When AsGa4PSb2 (space group Pmm2, no. 25) is calculated with LDA, the formation energy is -0.19 eV/atom.
We ran optB86b-vdW on NbPd2 (space group I4/mmm, no. 139) (remark: doubtful: it includes the strain energy of another functional's geometry) and found that its formation energy is -0.37 eV/atom.
When NbPtRu2 (space group P4/mmm, no. 123) is calculated with PET-MAD-S 1.6 (machine-learned potential), the formation energy is -0.45 eV/atom.
We ran r²SCAN on Mg2PbS2Se (space group Cmc21, no. 36) and found that its formation energy is -1.24 eV/atom.
We ran GGA-PBEsol on Al4As8Ga3In (space group R3m, no. 160) and found that its formation energy is -0.35 eV/atom.
When Ta3Mo (space group Cmmm) is calculated with PET-OMAD-S (machine-learned potential), the formation energy is -0.09 eV/atom.
We ran SG4 on Au2InSbSn (space group P3m1, no. 156) and found that its formation energy is -0.10 eV/atom.
When SrMg2PtPb (space group I4mm) is calculated with r²SCAN, the formation energy is -0.61 eV/atom.
When FeMn2Zn (space group P4/mmm, no. 123) is calculated with PET-OMat-S (machine-learned potential) (remark: doubtful: it relaxed to a cell whose proportions differ from the given one's by over 8%), the formation energy is 0.07 eV/atom.
We ran PET-OMat-S (machine-learned potential) on SrC2N2Se2 (space group C2/c) and found that its formation energy is -0.39 eV/atom.
When CdPb4STe4 (space group R3m, no. 160) is calculated with SOGGA, the formation energy is -0.35 eV/atom.
When CuHfSc (space group P4/nmm, no. 129) is calculated with HSE06 (remark: doubtful: it includes the strain energy of another functional's geometry), the formation energy is -0.12 eV/atom.